Calculated properties

At the harmonic transition-state theory on r²SCAN+rVV10//rev-vdW-DF2 level, the reaction Ru(Me-amd)2(CO)2* → Ru(Me-amd)(CO)2* + Me-amd* on Ru(10-15) precovered with 5.9 CH3 per nm² (1.69 nm² cell, Me-amd: N,N'-dimethylacetamidinate) (remark: the same calculation in rev-vdW-DF2 missed its lab check on clean surfaces' barriers; the layer rearranges into a higher form than its reference, and a lower one may exist; the search may have missed a lower arrangement of the layer; may be too fast, as any rise to the separated fragments isn't counted) shows a base-10 logarithm of the forward reaction rate constant in s⁻¹ at 200 °C of 12.5, a base-10 logarithm of the forward reaction rate constant in s⁻¹ at 300 °C of 12.7, a base-10 logarithm of the forward reaction rate constant in s⁻¹ at 400 °C of 12.8 and a log10(sr) at 300 °C, with sr the reactive sticking coefficient without blocking by the layer of 0.0.
At the PBE0-D3(BJ)//ωB97X-D3(BJ) level, the gas-phase dissociative ionization e⁻ + AlMe(NMe2)2 → AlMe(NMe2) + NMe2⁺ (rearranged) + 2 e⁻ (remark: not checked against measurements) shows a thermodynamic energy threshold E_thr at 0 K of 9.58 eV.
According to r²SCAN ΔSCF on r²SCAN+rVV10 geometries, a C atom (in C10H24N3W; bonded to 3 H and C; 4.8 Å above the adsorbate-free surface's top heavy atom; one of 3 alike) of the adsorbed product of the step O-H* + W(NtBu)2(NMe2)2 → O-W(NtBu)2(NMe2)* + HNMe2 on hydroxylated (-111) face of monoclinic-phase HfO2 bearing 2.3 terminal and 2.3 bridging OH groups per square nanometer (adsorbate coverage of 0.76 per nm²) (remark: its lab check passed, but had no case like this; the product may have lower forms) has a C 1s binding energy (referenced to the vacuum level of the adsorbate-free surface, calibrated to one measured line) of 290.00 eV.
According to RPBE//rev-vdW-DF2, CH3CH2OH adsorbed on Mo(110) precovered with 2.3 (Cp) per nm² (1.75 nm² cell) (remark: the same calculation in rev-vdW-DF2 missed its lab check on clean surfaces; the clean surface's cell may differ in width) has a change in E_ads with respect to the pristine surface (positive = less strongly bound) of 0.50 eV.
At the r²SCAN+rVV10 level, the reaction N-AlMeCl* + NH2 → N-AlMe(NH2)* + Cl (ligand's substitution by a radical; following N-H* + AlMe2Cl → N-AlMeCl* + CH4; the grafted Al is bonded to one N and one NH2 of the surface) on AlN(10-10), with one NH2 on each top Al and one H on each top N (0.93 nm² cell) (remark: charges from the smooth valence density) shows an effective Bader charge at the TS geometry of the Al atom taking part in the reaction of 2.38 e, an effective Bader charge at the TS geometry of the Cl atom taking part in the reaction of -0.56 e and an effective Bader charge at the TS geometry of the N atom taking part in the reaction of -1.21 e.
At the r²SCAN+rVV10//rev-vdW-DF2 level, the reaction Al(N(CH3)2)2(acac)* → Al(N(CH3)2)(acac)* + N(CH3)2* on Al/Cu-terminated θ-CuAl2(101) (acac: acetylacetonate) (remark: the same calculation in rev-vdW-DF2 missed its lab check) shows an Ea from the adsorbed reactant of 0.15 eV and an ETS relative to the gas-phase reactant of -2.42 eV.
At the ωB97M-V/C-PCM//B3LYP-D4 level, Ge–Ge bond oxidation in Ge(GeH3)(OH)2-GeH3 (a germanium cluster model) by Br2 in aqueous solution (concerted oxidation with 3 additional explicit waters, etchant concentration 1 mol L⁻¹) (remark: this method missed its lab check; ωB97M-V's barriers for Ge and SiGe are far above those from measured etch rates) shows an overall free-energy barrier ΔG‡ (25 °C, largest climb from the reactants or any earlier minimum) of 82.9 kJ mol⁻¹ and a per-bond log10 TST rate (rate in s⁻¹) for 1 M etchant at T = 25 °C of -1.7.
At the RPBE on rescaled r²SCAN geometries level, S trapped at a vacancy of N in TaN (space group P-6m2) (S next to 6 Ta and 8 N) (remark: not checked against measurements; the small cell strains the interstitial, raising its energy) shows a vacancy trapping energy of interstitial sulfur neglecting zero-point energy (positive when trapping is favorable) of 8.21 eV and a trapping energy of interstitial sulfur at the vacancy (positive if trapping is favourable, including r2SCAN zero-point energy) of 8.21 eV.
At the DD-r²SCAN level, oxygen replacing antimony in GaSb-I (total magnetic moment 1 μB for q = 0 and 0 μB for q = -1, metastable configuration at q = -1) (remark: one charge is never the lowest (negative U); such values missed their lab check) shows a vertical optical ionization energy, electron to the conduction band, initial charge state -1 of 0.50 eV and a vertical emission energy for radiative hole capture at charge state -1 of 0.20 eV.
At the DD-PBE0 on HSE06 geometries level, Hf on Al's site next to Mg on Al's site in θ-Al2O3 (space group C2/m) (charge -1, spin 1/2, on the Al site with 6 O at a mean 1.93 Å and the Al site with 6 O at a mean 1.93 Å, about C1 symmetry, nucleus: Al with 4 O at 1.75 to 1.79 Å, 3.0 Å from the atom with the most spin) shows an aluminum-27 nuclear quadrupole coupling eQV_zz/h of -5.40 MHz and a site spin magnetisation (Voronoi-cell integration) of 0.094 electrons.
At the PBEsol level, the band of the Si-O stretch of OH bonded to Hf and Si (one mode per cell) at the reacting site before the step O-HfCl(OH)2* + H2O → O-Hf(OH)3* + HCl (earlier: HfCl4 binds at O-H and loses Cl as HCl, then H2O replaces the grafted group's Cl with OH, releasing HCl (twice)) on SiO2(101) (α-cristobalite, 4.9 single silanols/nm²) (lateral cell size 1.6 nm²) shows a mean length of the bonds involved in the stretch of 1.684 Å.
At the r²SCAN+rVV10 on rev-vdW-DF2 geometries level, an ordered monolayer of the amine C4H11N (R-NH2 → RNH2*, R = butyl) on rutile TiO2, clean (110) surface (coverage 5.23 molecules nm⁻², 2 per surface cell) (remark: this kind of calculation missed its lab check; sensitive to the slab's thickness; such changes were mostly too negative; not every molecule is bonded to the surface) shows a coating-induced work function change Δφ from the vacuum level shift under flat-band conditions of -1.83 eV.
According to HSE06 on r²SCAN geometries, an In atom (bonded to 5 O; to 6 O without the defect; 2.39 Å from the defect) at an O vacancy (charge 0; the missing O was bonded to 2 In and 2 Zn; nearest metals In at 1.7 Å, Zn at 1.7 Å, In at 2.4 Å, Zn at 2.7 Å and Zn at 3.1 Å) in amorphous oxide with a metal composition of In:Ga:Zn = 5:1:6 (remark: such values missed their lab check, which had only other elements; a learned potential made the glass; the sign means little, as η is near 1) has a ¹¹⁵In NQCC (C_Q) of -192 MHz.
At the G0W0@ωB97X-D3(BJ)//ωB97X-D3(BJ) level, gaseous HCS (name: thioformyl radical) (remark: not checked against measurements) shows an EB of occupied level 7 (numbered from the HOMO, degenerate levels grouped) of 18.9 eV, an EB of occupied level 8 (numbered from the HOMO, degenerate levels grouped) of 19.6 eV and an EB of occupied level 9 (numbered from the HOMO, degenerate levels grouped) of 25.2 eV.
At the ωB97M-V/SMD//B3LYP-D4 with 12 explicit outer waters and a learned potential's vibrations level, the aqueous conversion of [RuO2(C2H3O2)(OH)(H2O)] (trigonal bipyramidal, triplet, ligand bound by 1 carboxyl O) to [RuO2(C2H3O2)(OH)(H2O)] (trigonal bipyramidal, singlet, ligand bound by 1 carboxyl O) (ligand, in any protonation state: acetate) (remark: not checked against measurements; unsure by about 10 kJ/mol) shows a ΔG° at 25 °C of 12.0 kJ mol⁻¹.
At the HSE06 ΔSCF level, a Zn atom (bonded to 1 H at 1.84 Å and 4 O at 2.01 to 2.18 Å; bonded to the added H; 0.2 Å into the amorphous InGaZn4O7 from the interface) at an O vacancy with added 2 H (charge +2; 1.4 Å into the amorphous InGaZn4O7 from the interface) in a stack of non-crystalline HfO2 layer over a non-crystalline InGaZn4O7 underlayer (remark: atoms' shifts narrowly missed their lab check; one small model of the interface; includes a wider rearrangement of the stack; atoms move off their sites) shows a Zn 2p chemical shift relative to the same atom in the absence of the defect of 0.16 eV.
According to transition-state theory on r²SCAN+rVV10, the reaction Si-N + HCl → Si-Cl + H-N of one molecule with one Si-N bond in Si52N56H16 model of Si-rich a-SiN:H with 13% hydrogen content (attack on Si with 3 N and 1 Si neighbours at one 1.76 Å bond chosen for a low-lying transition state, the departing N joined to 3 Si at 106° and 117° to the bond) (remark: not checked against measurements; the glass is a bond-switching model; the highest of 2 saddles; the attacked bond doesn't fully break; no tunnelling or back reaction) has a base-10 logarithm of the ZPE-inclusive rate prefactor in s⁻¹ at 900 °C of 12.5.
According to LDA, polar orthorhombic ZrO2 (space group Pca2_1) with 6.25% of the cations replaced by Mg and 12.5% by Nb (fully relaxed, single Zr26Nb4Mg2O64 SQS) (remark: not checked against measurements) has a bulk modulus (Voigt–Reuss–Hill average) of 209 GPa and a GH of 103 GPa.
According to HSE06-D3(BJ)//r²SCAN+rVV10, the reaction N-H* + SiBr4 → N-SiBr3* + HBr (first ligand exchange) on β-Si3N4(0001) (NH2: 6.0/nm², NH: 6.0/nm²) (periodic cell with a 1.50 nm² cross section) (remark: r2SCAN+rVV10 missed its lab check on barriers; includes a rearrangement after desorption) has an overall energy barrier including desorption (largest rise from any state to a subsequent one) of 0.29 eV.
According to PBE0-D3(BJ) on r²SCAN+rVV10 geometries, one triplet O2 molecule in glassy TiSi2O6 (lowest-energy interstitial site of one cell, centre 3.2 Å from the nearest pristine host atom, shortest contact with the host O···Ti 2.95 Å) (remark: not checked against measurements; a learned potential made the glass; bonds of the glass change; the search can miss sites where the gas takes an electron or reacts) has an insertion energy (from the gas phase, negative when bound) of -0.13 eV.
At the r²SCAN+rVV10 level, the reaction SiH2(g) + Cl* → SiH2Cl* (insertion in a surface bond) at a surface Ge atom on Ge(001) surface with a 2×1 surface unit cell and Cl termination (2.56 nm² slab cell) (remark: not checked against measurements; a structure isn't fully relaxed; other bonds change too) shows an overall reaction energy, from the separated reactants to the product of -3.38 eV.
According to r²SCAN+rVV10, a 3-atom Fe cluster on monolayer 1T-PtSe2 (lowest heaped or upright form) has a shortest Fe-Fe distance in the cluster of 2.29 Å, a nearest-neighbour distance to surface Se of 2.39 Å, a total Bader charge of the cluster of 1.41 e, a Hirshfeld-partitioned net spin moment on the supported cluster of 9.5 Bohr magnetons and a binding energy of the cluster to the surface, relative to the free cluster in the same frozen geometry (positive if bound) of 3.31 eV.
At the PBEsol on rescaled r²SCAN geometries level, a free-standing (110) slab, 0.64 nm thick, of OsAl (space group Pm-3m, #221) (3-atomic-layer-thick film) shows a density of states at the Fermi level of 1.10 states/(eV atom).
According to r²SCAN on HSE06 geometries, chromium replacing germanium in argutite (GeO2) (charge +1, spin 1/2, about D2h symmetry, nucleus: O with 3 Ge at 1.87 to 1.92 Å, 3.34 Å from the atom with the most spin, mean of 4 alike) (remark: in a test radical the isotropic part was over 25% off the all-electron value) has a ¹⁷O A_iso of -0.61 MHz and an A_dip(¹⁷O) (A∥ = A_iso + 2A_dip) of -0.25 MHz.
At the harmonic transition-state theory on RPBE//rev-vdW-DF2 level, the reaction Si3H8* → SiH3SiH2* + SiH3* on Si-terminated tetragonal MoSi2(112) precovered with 3.6 (Cp) per nm² (1.65 nm² cell) (remark: the layer rearranges into a higher form than its reference, and a lower one may exist; the barrier may be too high, as the path starts above the reactants' lowest state; the search may have missed a lower arrangement of the layer) shows a log10 of the site-normalized backward rate constant in s⁻¹ at unit coverages, 300 °C of 1.8.
At the r2SCAN level, polar o-HfO2 co-doped with cation-site Gd (6.25%) and anion-site F (3.12%) (zero pressure, single Hf30Gd2O62F2 SQS realization, uniform (no nucleation or domain walls) switching via Pbcm with through-plane O displacement past the cations) (remark: the same calculation in r2SCAN+rVV10 missed its lab check; real films switch at far lower fields) shows a forward intrinsic coercive field (maximum-slope estimate from the switching path) of 19.3 MV/cm and a theoretical intrinsic coercivity from the steepest slope of the polarization-reversal path, backward of 18.8 MV/cm.
At the r²SCAN+rVV10 level, polar orthorhombic ZrO2 (space group Pca2_1) with 6.25% of the cations replaced by Y and 3.12% by W (fully relaxed, single Zr29Y2WO64 SQS) (remark: not checked against measurements) shows a bulk modulus (Voigt–Reuss–Hill average) of 201 GPa and a GH of 105 GPa.
According to RPBE//r²SCAN+rVV10, the ligand transfer F* + SOCl2 → Cl* + SOFCl, which hands Cl to a top Al atom (originally bonded to 5 F) on α-AlF3(01-12) at its fivefold site (1.92 nm² cell) (remark: r2SCAN+rVV10 missed its lab check on barriers; a higher saddle may lie on the way; a lower path may exist; the barrier may be largely the molecule's release from another site) has a reaction barrier with respect to the adsorbed reactant of 1.42 eV, an ETS relative to the separated reactants of 1.05 eV and a reverse barrier from the adsorbed products of 0.10 eV.
At the r2SCAN level, the complex formed by a substitutional platinum impurity and a substitutional tellurium impurity in diamond cubic Si (lowest-energy structure taken separately for each charge) shows a lowest principal elastic dipole moment at charge +2 and EF = Ev (positive sign: defect expands the lattice) of 1.7 eV, an intermediate principal double-force moment of the defect (elastic dipole, positive = expansive), charge +2, Fermi level at the top of the valence band of 1.7 eV and a highest elastic dipole principal value for the defect with charge +2, Fermi level at the top of the valence band (expansion positive) of 18.2 eV.
At the r²SCAN with HSE06 band edges level, cobalt replacing zirconium in ordered Hf0.5Zr0.5O2 (space group P-1, #2) (ordered alloy) (remark: this method missed its lab check on levels) shows a zero-phonon energy for electron capture at a centre of charge -1 of 2.98 eV, a Franck-Condon shift dFC for capture of an electron by a center of charge -1 of 0.83 eV, an average vibrational quantum for electron capture by a centre of charge -1 of 68 meV, a lower bound on the HR factor for electron capture at charge -1 of 12.2, a classical barrier height Eb for radiationless electron capture at defect charge -1 of 1.39 eV and a free-to-bound emission linewidth at room temperature (electron capture in charge state -1) of 0.60 eV.
At the r²SCAN+rVV10 level, the reaction Si-CH3 + H2S → Si-SH + CH4 of one molecule with one Si-CH3 bond in methyl-terminated OSG (SiCOH) with Me/Si ≈ 0.33 (Si30C10O55H30 cell) (at one 1.84 Å bond picked for a low product, with the attacked Si bonded to 3 O and 1 C, and the leaving C to 3 H and 1 Si at angles of 110°, 111° and 112° to the bond, at the transition state) (remark: the glass is a bond-switching model) shows a partial-Hessian imaginary frequency (remaining host atoms fixed) of 628 1/cm, a distance between the attacked Si and the leaving C of 2.12 Å, a Si–S distance (attacked atom to the molecule's S) of 2.53 Å, a separation between the incoming molecule's S and the transferred H of 1.82 Å and a distance between the leaving-group carbon and the transferring hydrogen of 1.27 Å.
At the r²SCAN with half a core hole level, the O atom (of those within 4 Å) whose 1s level changes most at an O vacancy (charge +2) in amorphous In-Ga oxide (In:Ga = 3:1) (remark: such values missed their lab check; a learned potential made the glass; some sites aren't minima in HSE06; some sites include a lasting rearrangement of the glass) shows a site-matched ΔE0 of the O K edge onset relative to the pristine host, averaged over 6 sites bonded to 3 In of -0.50 eV, an O K-edge onset shift relative to the same atom without the defect, averaged over the 6 sites bonded to 3 In and 1 Ga of -0.04 eV, a site-matched ΔE0 of the O K edge onset relative to the pristine host, averaged over 8 sites bonded to 4 In of -0.13 eV, a site-averaged oxygen K-edge X-ray absorption centroid shift (35 sites, each referenced to the same atom without the defect) of -0.15 eV, a shift in the center of gravity of the O K-edge absorption spectrum relative to the same atom in the defect-free structure, lowest value among 35 sites of -0.81 eV and a first-moment (centroid) shift ΔE of the O K-edge absorption versus the same atom in the defect-free host, highest of 35 sites of 0.41 eV.